First-principles data

[DFT (PBEsol)] InGaPAs, (11-20) film, about 8 Å thick (on the ordered crystal's own axes), with N for the outermost As: calculated energy band gap = 0.96 eV
[PW91] cubic Sn3Y: calculated energy band gap = 0.00 eV